Crystal  Space group  Case  Theory  Remark  Result
monoclinic HfO2  P21/c  Sr on Hf's site next to a vacancy of O, on the O site with 3 Hf neighbours at a mean 2.08 Å, net spin 0 μB at charge 0 and 1 μB at charge -1  HSE06  -  mass-weighted displacement ΔQ between the charge states (0/-1) 3.55 amu^½ Å; largest displacement of an atom between the charge states (0/-1) 0.34 Å
amorphous In-Ga-Zn oxide (In:Ga:Zn = 1:3:6)  -  O atom (bonded to 1 Ga and 3 Zn; 2.78 Å from the defect) at interstitial H (charge -1; as H on metal; nearest metals Zn at 1.7 Å, Zn at 1.8 Å, Zn at 1.9 Å, Zn at 2.4 Å and Ga at 3.1 Å)  HSE06 on r²SCAN geometries  such values missed their lab check; a learned potential made the glass; usually not the lowest form at this charge; includes a lasting rearrangement of the glass  quadrupole coupling C_Q of ¹⁷O -3.27 MHz